When a •N≡Al3 dangling bond with an added F, near the interface of Al₂O₃ on Al₀.₂₅Ga₀.₇₅N(0001) (Al₂O₃/Al₀.₂₅Ga₀.₇₅N interface 2, nitrogen-polar (0001̄) orientation of the Al₀.₂₅Ga₀.₇₅N, 1.3 Å into the Al₀.₂₅Ga₀.₇₅N) is calculated with HISS (remark: one site in one model; the site was built around H, so may be tight; a lower structure may be missing; the passivant doesn't stay bonded at the defect; the defect moves or rebonds away from this site; not checked against measurements), the ΔE(passivation) with F₂ molecules as the source or sink of atoms, for εF at midgap in Al₀.₂₅Ga₀.₇₅N (negative values exothermic) is -1.89 eV and the passivation energy E_pass (HF in, 1/2 H₂ out, negative = exothermic) at midgap Fermi level of Al₀.₂₅Ga₀.₇₅N is 1.15 eV. When an N vacancy with added F near the interface of Si3N4 on Si(001) (2.1 Å into the amorphous Si3N4 from interface 1) is calculated with HSE06 (remark: one site in one model; a lower state of another sort isn't counted; includes a wider rearrangement of the stack; the defect moves or rebonds away from this site; not checked against measurements), the passivation energy E_pass vs. molecular F₂ (EF = Ev + Eg/2 of Si, exothermic if negative) is -6.83 eV and the passivation energy with HF, releasing 1/2 H₂ (negative if exothermic, Fermi level at Si midgap) is -3.92 eV. When a Si dangling bond (backed by three O) with added F near the interface of SiO2 on Si0.5Ge0.5(001) strained to Si (within non-crystalline SiO₂, 3.2 Å from interface no. 2) is calculated with r2SCAN (remark: one site in one model; the site was built around H, so may be tight; a lower structure may be missing; not checked against measurements), the ΔE(passivation) with F₂ molecules as the source or sink of atoms, for εF at midgap in Si₀.₅Ge₀.₅ (negative values exothermic) is -6.18 eV and the passivation energy E_pass (HF in, 1/2 H₂ out, negative = exothermic) at midgap Fermi level of Si₀.₅Ge₀.₅ is -3.36 eV. When an N dangling bond (backed by three Ga) with added F near the interface of SiO2 on the polar faces of GaN (1.0 Å into the GaN from interface 2, the N face, (000-1), of GaN against SiO2) is calculated with HSE06 (remark: one site in one model; the site was built around H, so may be tight; a lower structure may be missing; not checked against measurements), the ΔE(passivation) with F₂ molecules as the source or sink of atoms, for εF at midgap in GaN (negative values exothermic) is -1.23 eV and the passivation energy E_pass (HF in, 1/2 H₂ out, negative = exothermic) at midgap Fermi level of GaN is 1.68 eV.